Cr$_3$O$_4$ (I4$_1$/amd) by a study of an altermagnet's splitting in HSE06 (with r2SCAN+U's k-mesh correction) (remark: from a coarse k-mesh) => mean altermagnetic splitting in HSE06 0.031 eV
orthorhombic LaTiO$_3$ (Pnma) by DFT-HSE06 => mean altermagnetic splitting in HSE06 0.011 eV
Cu3Ti2Ta2O12 (C2/m) by a test of r2SCAN+U's magnetic order (no splitting calculated) (remark: not an altermagnet) => mean altermagnetic splitting in HSE06 0.000 eV
NiTeO$_4$ (Pnc2) by DFT-HSE06 => mean altermagnetic splitting in HSE06 0.037 eV
CoMn$_2$Br$_6$ (Pnnm) by a study of an altermagnet's splitting in HSE06 (with r2SCAN+rVV10's k-mesh correction) (remark: from a coarse k-mesh) => mean altermagnetic splitting in HSE06 0.067 eV
BaCrS$_2$ (P4/nmm) by a test of r2SCAN's magnetic order (no splitting calculated) => mean altermagnetic splitting in HSE06 0.000 eV
PbFe$_2$TeO$_6$ (Cmc2$_1$) by DFT-HSE06 => mean altermagnetic splitting in HSE06 0.039 eV
Ni$_2$MnO$_2$(BO$_3$) (Pbam) by a test of r2SCAN+U's magnetic order (no splitting calculated) => mean altermagnetic splitting in HSE06 0.000 eV
Rb$_3$Cr$_2$Se$_4$ (C2/c) by a test of r2SCAN+rVV10's magnetic order (no splitting calculated) (remark: not an altermagnet) => mean altermagnetic splitting in HSE06 0.000 eV
CdMn$_3$Se$_4$ (Pmma) by DFT-HSE06 => mean altermagnetic splitting in HSE06 0.103 eV
AgFe$_4$F$_{14}$ (P2$_1$/c) by DFT-HSE06 => mean altermagnetic splitting in HSE06 0.115 eV
BiMoO$_4$ (C2/c) by a test of r2SCAN's magnetic order (no splitting calculated) (remark: not an altermagnet) => mean altermagnetic splitting in HSE06 0.000 eV